Calculations on KAsF4 (C2) (+0.75% biaxial strain in the (001) plane) with HISS yield a calculated electronic band gap of 7.0 eV.
With r2SCAN, we obtain for CdIn2SnO6 (R-3) a calculated electronic band gap of 1.5 eV.